| formula | symmetry | theory | theoretical Eg sampled on the k-grid (possibly larger than the full-zone gap, set to 0 when less than 0.1 eV) [eV] |
|---|---|---|---|
| cadmium zinc nickel oxide CdZn₃Ni₈O₁₆ | P4̄m2, #115 | r2SCAN meta-GGA | 0.00 |